Calculated properties

* GaVO4 [Pmc21], -2% biaxial strain in the (001) plane: DFT-PBE maximum first-shell bond length around oxygen 1.968 angstrom, relative change in the (001) interplanar spacing 2.077 %
* Al1 Cd1 In1 O4 [Imma]: DFT-PBE maximum first-shell bond length around oxygen 2.217 angstrom
* SiO2 [Cmce], +0.5% uniaxial strain along [010]: DFT-PBEsol maximum first-shell bond length around oxygen 1.620 angstrom, average transverse strain -0.054 %
* Cu7 In1 O4 [C2/m], -1% biaxial strain parallel to (100): DFT-PBEsol maximum first-shell bond length around oxygen 1.850 angstrom, relative change in the (100) interplanar spacing 1.836 %
* ordered K₀.₅Rb₁.₅NiO₂ [Amm2], +1.2% biaxial strain parallel to (001): DFT-PBE maximum first-shell bond length around oxygen 1.702 angstrom, relative change in the (001) interplanar spacing -0.516 %
* ordered BaZr₀.₅Ti₀.₅O₃ [Amm2], +2% biaxial strain parallel to (001): DFT-PBEsol maximum first-shell bond length around oxygen 2.153 angstrom, relative change in the (001) interplanar spacing -1.260 %
* Ga3 O6 Sc1 [Cm], +1% biaxial strain parallel to (001): DFT-PBEsol maximum first-shell bond length around oxygen 2.169 angstrom, relative change in the (001) interplanar spacing -0.623 %
* Hf1 La1 N1 O2 [Pmma], at 3 gigapascals: DFT-r2SCAN maximum first-shell bond length around oxygen 2.134 angstrom, (V − V0)/V0 -1.550 %
* Bi1 O6 Sr2 Ta1 [Pmm2], at 2 gigapascals: DFT-PBEsol maximum first-shell bond length around oxygen 2.358 angstrom, (V − V0)/V0 -3.134 %
* Hf1 Nb3 O8 [Immm], -2% biaxial strain parallel to (001): DFT-PBE maximum first-shell bond length around oxygen 2.122 angstrom, relative change in the (001) interplanar spacing 1.031 %
* Mo1 Nb1 O8 Ti2 [C2/m], -3% biaxial strain parallel to (010): DFT-PBEsol maximum first-shell bond length around oxygen 2.032 angstrom, relative change in the (010) interplanar spacing 3.408 %
* ordered Hf₀.₂₅Ti₀.₂₅Zr₀.₅O₂ [P-42m], +3% uniaxial deformation along [001]: DFT-PBE (remark: doubtful) maximum first-shell bond length around oxygen 2.185 angstrom
* Br1 Nd1 O1 [Cmme], +1.5% uniaxial deformation along [100]: DFT-PBEsol maximum first-shell bond length around oxygen 2.318 angstrom, average transverse strain -0.958 %
* O6 Sn5 [P2₁/c], +3.6% uniaxial deformation along [001]: rev-vdW-DF2 maximum first-shell bond length around oxygen 2.152 angstrom, average transverse strain -1.319 %
* layered Li2MnO3 [C2/m], -3% biaxial strain in the (001) plane: DFT (LDA) maximum first-shell bond length around oxygen 2.052 angstrom, relative change in the (001) interplanar spacing 1.447 %
* LaScO3 [C2/m], at 3 GPa: DFT-PBE maximum first-shell bond length around oxygen 2.609 angstrom, (V − V0)/V0 -2.587 %
* Na2 O2 Pt1 [Immm], +2.4% biaxial strain parallel to (001): DFT-PBE maximum first-shell bond length around oxygen 2.082 angstrom, relative change in the (001) interplanar spacing -1.538 %
* Ba2 O6 Sn1 Ti1 [Amm2], +1.6% uniaxial deformation along [001]: DFT-PBEsol maximum first-shell bond length around oxygen 2.078 angstrom, average transverse strain -0.279 %
* Ti3VO8 [Immm], -1% uniaxial strain along [010]: DFT-PBE maximum first-shell bond length around oxygen 2.001 angstrom, average transverse strain 0.140 %
* Nb1 O5 Ta1 [P2/m], -1.5% uniaxial deformation along [010]: DFT-PBEsol maximum first-shell bond length around oxygen 1.918 angstrom, average transverse strain -0.423 %
* ordered ZnIn₀.₅Al₁.₅O₄ [Cm], +2% uniaxial deformation along [100]: DFT-PBE maximum first-shell bond length around oxygen 2.226 angstrom, average transverse strain -0.516 %
* ordered Sn₀.₇₅Si₀.₂₅O₂ [Immm]: DFT-PBEsol maximum first-shell bond length around oxygen 2.062 angstrom
* ordered Ga₁.₅Al₀.₅O₃ [Cm], -0.8% uniaxial deformation along [010]: DFT-PBE maximum first-shell bond length around oxygen 2.088 angstrom, average transverse strain 0.199 %
* Ca3WO6 [P21/c], +0.8% biaxial strain in the (001) plane: DFT-PBE maximum first-shell bond length around oxygen 1.960 angstrom, relative change in the (001) interplanar spacing -0.577 %
* Ba2 Cu3 O7 Y1 [Pmmm], -1% biaxial strain parallel to (001): DFT-r2SCAN maximum first-shell bond length around oxygen 1.937 angstrom, relative change in the (001) interplanar spacing 0.913 %
* Zr11VO24 [Pmm2]: DFT-PBE maximum first-shell bond length around oxygen 2.648 angstrom
* V2O5 [P-1], +3% biaxial strain in the (100) plane: PBE+D3(BJ) maximum first-shell bond length around oxygen 2.046 angstrom, relative change in the (100) interplanar spacing -4.614 %
* O1 Sn1 [Cmc2₁], at 3 gigapascals: PBE+D3(BJ) maximum first-shell bond length around oxygen 2.410 angstrom, (V − V0)/V0 -8.073 %
* WTiO4 [Cmmm], -1% biaxial strain in the (100) plane: DFT-PBEsol maximum first-shell bond length around oxygen 2.001 angstrom, relative change in the (100) interplanar spacing 0.376 %
* Cu1 Ga1 O2 [Cmc2₁], +1.5% biaxial strain parallel to (001): rev-vdW-DF2 maximum first-shell bond length around oxygen 2.176 angstrom, relative change in the (001) interplanar spacing -2.427 %
* Cr1 O4 W1 [Immm]: DFT-PBE maximum first-shell bond length around oxygen 2.070 angstrom
* Mg5ZnO6 [C2/m], -0.75% biaxial strain in the (010) plane: DFT-PBE maximum first-shell bond length around oxygen 2.159 angstrom, relative change in the (010) interplanar spacing 0.371 %